Task: estimate the GGA-PBEsol result for Ag2CdGeSe4 in P1.
Answer: energy relative to the I-4 order 9.231 meV/atom

Task: estimate the LDA result for Au2ZnSnSe4 in Aem2 (remark: doubtful: it includes the strain energy of another functional's geometry).
Answer: energy relative to the I-4 order 47.64 meV/atom

Q: What does GGA-PBEsol give for Ga₂LiNaTe₄ in I-42m?
A: The energy relative to the I-4 order is 41.80 meV/atom.

Q: What does optB86b-vdW give for ZnGa2Se4 in Aem2 (remark: doubtful: it includes the strain energy of another functional's geometry)?
A: The energy relative to the I-4 order is 10.96 meV/atom.

Q: What does GGA-PBEsol give for Ag₂AlInSe₄ in Fmm2?
A: The energy relative to the I-4 order is 18.12 meV/atom.

Q: What does GGA-PBEsol give for CdGa2Se4 in Fmm2?
A: The energy relative to the I-4 order is 15.19 meV/atom.

Task: estimate the PET-OMat-S (machine-learned potential) result for HgIn₂Te₄ in Aem2.
Answer: energy relative to the I-4 order 8.539 meV/atom

Task: estimate the GGA-PBEsol result for SSe₂TeZn₄ in Aem2 (remark: doubtful: it includes the strain energy of another functional's geometry).
Answer: energy relative to the I-4 order 1.004 meV/atom

Q: What does GGA-PBE give for zinc thiogallate in Aem2?
A: The energy relative to the I-4 order is 13.57 meV/atom.

Task: estimate the GFN1-xTB (tight binding) result for AlGaIn₂N₄ in Aem2.
Answer: energy relative to the I-4 order 8.082 meV/atom

Q: What does GGA-PBE give for GeHg₂Se₄ in Aem2 (remark: doubtful: it includes the strain energy of another functional's geometry)?
A: The energy relative to the I-4 order is 56.03 meV/atom.

Q: What does PET-OMat-S (machine-learned potential) give for Al₂InN₄Sc in I-42m?
A: The energy relative to the I-4 order is 34.81 meV/atom.

Task: estimate the GGA-PBE result for Al₂GaInN₄ in I-42m.
Answer: energy relative to the I-4 order 8.486 meV/atom

Q: What does GGA-PBE give for Ag₂CdSe₄Si in Fmm2?
A: The energy relative to the I-4 order is 11.75 meV/atom.

Task: estimate the PET-OMat-S (machine-learned potential) result for zinc gallium telluride in Ama2.
Answer: energy relative to the I-4 order 13.17 meV/atom

Q: What does SevenNet-l3i5 (machine-learned potential) give for lithium manganese phosphate in P-42c?
A: The energy relative to the I-4 order is 4.183 meV/atom.

Task: estimate the PBE+D3(BJ) result for Ag2AlGaSe4 in Aem2 (remark: doubtful: it includes the strain energy of another functional's geometry).
Answer: energy relative to the I-4 order 51.28 meV/atom

Q: What does PBE+D3(BJ) give for As₂Ga₄NP in Ama2 (remark: doubtful: it includes the strain energy of another functional's geometry)?
A: The energy relative to the I-4 order is 2.802 meV/atom.

Q: What does HSE give for AgCuIn₂Se₄ in Ama2 (remark: doubtful: it includes the strain energy of another functional's geometry)?
A: The energy relative to the I-4 order is 44.08 meV/atom.

Q: What does GGA-PBE give for zinc indium selenide in Fmm2 (remark: doubtful: it includes the strain energy of another functional's geometry)?
A: The energy relative to the I-4 order is 0.559 meV/atom.

Task: estimate the rSCAN result for In4PAsSb2 in Aem2 (remark: doubtful: it includes the strain energy of another functional's geometry).
Answer: energy relative to the I-4 order 1.312 meV/atom

Q: What does optB88-vdW give for MgAg2SiS4 in Aem2 (remark: doubtful: it includes the strain energy of another functional's geometry)?
A: The energy relative to the I-4 order is 9.649 meV/atom.

Q: What does PET-OMat-S+D3(BJ) (machine-learned potential) give for AlIn₂N₄Y in Fmm2?
A: The energy relative to the I-4 order is -10.88 meV/atom.

Q: What does revPBE give for CaHfO₆PbTi in P-42c (remark: doubtful: it includes the strain energy of another functional's geometry)?
A: The energy relative to the I-4 order is 9.200 meV/atom.

Q: What does GGA-PBEsol give for Ag2GaAlS4 in Fmm2 (remark: doubtful: it includes the strain energy of another functional's geometry)?
A: The energy relative to the I-4 order is 31.49 meV/atom.

Q: What does SevenNet-0 (machine-learned potential) give for Ag₂SnTe₄Zn in Fmm2?
A: The energy relative to the I-4 order is 2.725 meV/atom.

Task: estimate the LDA result for Ag2InGaTe4 in Fmm2.
Answer: energy relative to the I-4 order 13.45 meV/atom

Q: What does GGA-PBE give for Ag₂GePbS₄ in Ama2 (remark: doubtful: it includes the strain energy of another functional's geometry)?
A: The energy relative to the I-4 order is 70.38 meV/atom.

Q: What does RPBE give for cadmium indium telluride in Fmm2 (remark: doubtful: it includes the strain energy of another functional's geometry)?
A: The energy relative to the I-4 order is 4.523 meV/atom.

Q: What does LAK give for BaO₆SrTiZr in P4/n (remark: doubtful: it includes the strain energy of another functional's geometry)?
A: The energy relative to the I-4 order is -5.899 meV/atom.